First-principles data

* CaLa2Pt (Cmcm): r2SCAN meta-GGA enthalpy of formation -0.61 eV per atom
* IrZn (C2/m): r2SCAN meta-GGA (remark: metallic, and in good metals electrons carry most of the heat) Pugh ratio (K/G) 2.53, speed of longitudinal sound waves 4.62 km/s, shear sound velocity 2.35 km/s, average sound speed v_avg 2.63 km/s, Debye temperature 326 K, κ_min 0.90 W m⁻¹ K⁻¹
* VRuRhGa (F-43m): r2SCAN meta-GGA electron occupation of the 4s subshell per gallium atom 1.1, DOS-weighted average of E − E_F over occupied Ga 4s states -7.87 eV, electron occupation of the 4p subshell per gallium atom 2.3, DOS-weighted average of E − E_F over occupied Ga 4p states -4.30 eV
* Fe5Cr(PO4)6 (R3): r²SCAN+U valence band edge splitting ΔE_v between spin channels 0.59 eV, E_CBM(opposite spin) − E_CBM 0.12 eV
* WPt2 (Cmcm): r2SCAN meta-GGA electron occupation of the 5d subshell per tungsten atom 4.9, DOS-weighted average of E − E_F over occupied W 5d states -3.38 eV, electron occupation of the 5d subshell per platinum atom 8.8, DOS-weighted average of E − E_F over occupied Pt 5d states -4.26 eV
* Ac2SnAt2 (R-3m): HSE06 hybrid DFT calculated min. direct gap 0.83 eV, calculated energy gap including spin-orbit interaction 0.46 eV, calculated direct gap E_g,dir with spin-orbit coupling included 0.70 eV
* Ni3Zn2Al (P4/mmm): r2SCAN meta-GGA absorption cross section per particle volume (C_abs/V) for a small sphere immersed in water, 400 to 700 nm 26 μm²/μm³, absorption cross section per particle volume (C_abs/V) for a small sphere immersed in water, 700 to 1350 nm 6.1 μm²/μm³
* Na4Ni(P2O7)F2 (Imma): r²SCAN+U net magnetization 0.00 μB per atom
* Ti3MnCo4 (R-3m): r2SCAN meta-GGA elastic stiffness C11 301 GPa, elastic stiffness C12 98.9 GPa, elastic stiffness C13 93.6 GPa, elastic stiffness C33 305 GPa, elastic stiffness C44 92.4 GPa, elastic stiffness C14 -9.4 GPa
* Rb2CdP2O6 (R-3m): r2SCAN meta-GGA mean atomic volume 15.1 Å³/atom
* SrSe3 (Aea2): r²SCAN+rVV10 formation energy relative to the convex hull 53 meV/atom, cohesive energy (E_coh) 3.65 eV per atom, theoretical density 4.76 g/cm^3
* CrV2O6 (Pc): r²SCAN+U average spin moment per Cr atom including induced moments 3 μB
* rubidium silanide (P2_1/m): r2SCAN meta-GGA modulus of rigidity (G) 7.4 GPa, Young modulus 18.4 GPa, lateral contraction ratio ν 0.24, theoretical density 2.11 g/cm^3, K 11.8 GPa, A^U 0.92
* Sr4InGa (P-1): r2SCAN meta-GGA net magnetization 0.00 μB per atom
* Y2MgIr4Si3 (P-4m2): r2SCAN meta-GGA closest Ir–Si contact distance 2.36 Å, closest Mg–Ir contact distance 2.53 Å, closest Y–Ir contact distance 3.09 Å
* C3H5N9 (P-1): r²SCAN + spin-orbit coupling spin splitting of the valence band 0.00 meV, linear-in-k valence-band spin-splitting parameter 0.00 eV Å, spin splitting of the conduction band 0.00 meV, spin-splitting parameter α of the conduction band 0.00 eV Å
* Cs3ThNp2Se6 (C2/m): HSE06 hybrid DFT calculated bandgap energy 0.00 eV
* C17H17FO2 (P-1): HSE06 hybrid DFT calculated min. direct gap 3.64 eV, calculated energy gap including spin-orbit interaction 3.62 eV
* CrGeS3 (P2_1/m): r²SCAN+rVV10 mean atomic volume 18.8 Å³/atom
* SrNi3P3 (Pm-3n): r2SCAN meta-GGA intensity reflection coefficient at 450 nm 56 %, intensity reflection coefficient at 550 nm 69 %, intensity reflection coefficient at 633 nm 76 %, intensity reflection coefficient at 650 nm 77 %
* Mn2VAl (P4/mmm): r2SCAN meta-GGA average QTAIM atomic volume of Mn 15.6 Å3, average QTAIM atomic volume of V 12.2 Å3, average QTAIM atomic volume of Al 12.3 Å3
* Pd7SbTe2 (I4/mmm): r2SCAN meta-GGA (remark: metallic, and in good metals electrons carry most of the heat) Pugh ratio (K/G) 5.66, speed of longitudinal sound waves 3.93 km/s, shear sound velocity 1.48 km/s, average sound speed v_avg 1.68 km/s, Debye temperature 190 K, κ_min 0.55 W m⁻¹ K⁻¹
* Rb2PbI2Br2 (I4/mmm): r²SCAN+rVV10 formation energy relative to the convex hull 49 meV/atom, cohesive energy (E_coh) 2.94 eV per atom, theoretical density 4.23 g/cm^3, formation energy E_f calculated with spin–orbit coupling (SOC) -1.374 eV per atom
* RbCl2F7 (P-1): r2SCAN meta-GGA energy separation between the two highest valence bands 0.00 eV